formula & symmetry & system & functional & result \\
\hline
In$_{2}$Al$_{2}$P$_{3}$As & No. 156 & - & DFT-r2SCAN & lowest optical phonon at the zone centre (negative if imaginary) 45.10 cm⁻¹; mean electronic relative permittivity 8.593; long-wavelength refractive index (mean over directions) 2.931 \\
intermetallic NbPd & No. 51 & - & DFT-HSE06 & lowest optical phonon at the zone centre (negative if imaginary) 45.31 cm⁻¹ \\
Ti5MoCo4 & P4/mmm & - & DFT-PBEsol & lowest optical phonon at the zone centre (negative if imaginary) 60.01 cm⁻¹ \\
intermetallic Sc$_{3}$Ag$_{2}$Al & No. 164 & - & DFT-PBEsol & lowest optical phonon at the zone centre (negative if imaginary) 59.12 cm⁻¹; resistivity from phonons at 300 K (in the basal plane) 42.99 μΩ cm; resistivity from phonons at 300 K (along c) 75.54 μΩ cm; electron-phonon coupling constant λ 0.407; electrons' mean free path at 300 K 3.474 nm \\
intermetallic Ag$_{2}$Al & No. 12 & - & DFT-HSE06 & lowest optical phonon at the zone centre (negative if imaginary) 57.91 cm⁻¹ \\
intermetallic BaMgPd$_{2}$Zn$_{2}$ & No. 164 & - & DFT-PBEsol & lowest optical phonon at the zone centre (negative if imaginary) 61.86 cm⁻¹ \\
ZnV2O6 & Amm2 & at 8 GPa & DFT-PBEsol & lowest optical phonon at the zone centre (negative if imaginary) -92.19 cm⁻¹; mean electronic relative permittivity 4.360; long-wavelength refractive index (mean over directions) 2.088 \\
indium zinc gallium selenide InZn$_{3}$GaSe$_{6}$ & No. 160 & - & PET-OMAD-S+D3(BJ) (machine-learned potential) & lowest optical phonon at the zone centre (negative if imaginary) 21.25 cm⁻¹ \\